Calculated properties

Q: What does PBEsol give for Ba2ScO3 (space group Immm, no. 71) (ε = +1.5% along [001], all other strain components zero)?
A: The mean density of states in a window of roughly ±0.2 eV centred on EF is 0.137 states/eV per atom, the E_strain is 2.024 meV atom⁻¹ and the σ (uniaxial, tension positive) is 2.321 GPa.

Q: What does PBEsol give for B11 TiAu?
A: The mean density of states in a window of roughly ±0.2 eV centred on EF is 0.517 states/eV per atom, the mean carrier speed at the Fermi energy is 4.132 10⁵ m/s, the unscreened plasma energy averaged over polarisation directions is 4.014 eV, the bare in-plane plasma frequency ωp,ab is 4.424 eV, the Drude plasma energy ħω_p along the c axis is 3.032 eV and the direction-averaged ρλ is 13.86 10⁻¹⁶ Ω m².

Q: What does GAM give for ZrNi2Si2 (space group I4/mmm, no. 139) ((110) biaxial strain, ε∥ = -2.25%, ε⊥ = 0)?
A: The mean density of states in a window of roughly ±0.2 eV centred on EF is 0.574 states/eV per atom, the E_strain is 24.42 meV atom⁻¹ and the average in-plane stress (tensile positive) is -13.38 GPa.

Task: estimate the vdW-DF3-opt2 result for Ca2N2F (space group C2/c, no. 15).
Answer: mean density of states in a window of roughly ±0.2 eV centred on EF 0.283 states/eV per atom

Task: estimate the SOGGA result for MoNi2 (space group C2/c).
Answer: mean density of states in a window of roughly ±0.2 eV centred on EF 0.806 states/eV per atom

Q: What does LAK give for Ta7Ir (space group Pm-3, no. 200)?
A: The mean density of states in a window of roughly ±0.2 eV centred on EF is 0.753 states/eV per atom.

Task: estimate the HSE06 result for MgScAgNi (space group F-43m, no. 216).
Answer: mean density of states in a window of roughly ±0.2 eV centred on EF 0.562 states/eV per atom, mean carrier speed at the Fermi energy 6.445 10⁵ m/s, Hill-averaged shear modulus GH 30.23 GPa, Hill Young's modulus EH 81.28 GPa, C11 118.0 GPa and C12 71.77 GPa

Task: estimate the PBEsol+SOC result for ordered Sn0.25Si0.25Ge0.5 (space group Fmm2, no. 42) ((010) in-plane biaxial strain of +4.5%).
Answer: mean density of states in a window of roughly ±0.2 eV centred on EF 0.105 states/eV per atom